DFT results

r2SCAN meta-GGA predicts that a W substitutional on Ni in 2H-barium nickelate (1 in 6) has a M_tot per cell of 2 Bohr magnetons and a maximum atom-resolved spin moment of 0.784 Bohr magnetons. r²SCAN+rVV10 gives a Ge substitutional on P in H₂MnPCO₆ (C2/m, #12) (1 in 4) a M_tot per cell of 19 Bohr magnetons and a maximum atom-resolved spin moment of 4.316 Bohr magnetons.